Computed values

PBEsol gives Ga2S2Te in I4/mmm (on the lattice of In2S2Te) a D(E) averaged from about 0.2 eV below to about 0.2 eV above EF of 0.923 states/eV per atom.